Calculated properties

AuCu2Zn(100) (I-4m2) (5.6 Å film) was studied in r2SCAN+rVV10, where its E_vac − EF equals 4.62 eV.
A (001) surface slab of CrPd4 (about 8 Å thick) was studied in r²SCAN (remark: not the ground state), where its E_vac − EF equals 4.80 eV.
Within PBEsol, the (11-20) surface of SrIrZnSn (R3m) (4.4 Å film) is found to have an E_vac − EF of 3.26 eV.
Within PBEsol, Ir2CoZn(11-20) (R3m) (5.4 Å film) is found to have an E_vac − EF of 4.85 eV.
Within PBEsol, PtPb2(100) (I4/mcm) (13.9 Å film) is found to have an E_vac − EF of 3.72 eV.
Within HSE12+SOC, ZrPtPdIn(110) (F-43m) (4.6 Å film) is found to have an E_vac − EF of 4.11 eV.
A (0001) film of La2Pd6P (about 11 Å thick (on the ordered crystal's own axes), with Pt for the outermost Pd) was studied in HSE06 (remark: doubtful: this k-mesh is coarse for a metal), where its E_vac − EF equals 4.32 eV.
Within r2SCAN+SOC, TaPd5Zn4(110) (P4/mmm) (8.0 Å film) is found to have an E_vac − EF of 4.47 eV.
Zr8N2O(010) (C2/m) (7.6 Å film) was studied in LDA, where its E_vac − EF equals 2.66 eV.
A 2D sheet of SnMoS3Se (C2/m) (2 layers) was studied in HISS, where its E_vac − EF equals 6.34 eV.
Pd2Cu7(10-10) (P-31m) (7.8 Å film) was studied in TM, where its E_vac − EF equals 4.42 eV.
Within r2SCAN+SOC, WIr2Al8(001) (Immm) (5.5 Å film) is found to have an E_vac − EF of 4.54 eV.